First-principles data

Crystal, Space group, Method, Result
NbNi, R-3m, r2SCAN, saturation magnetisation μ_0M_s 0.11 T; Fermi-level spin polarization 5 %
La2YIn, P4/mmm, r2SCAN, interband ε2 at 3 eV 9.8; interband ε2 at 5 eV 6.5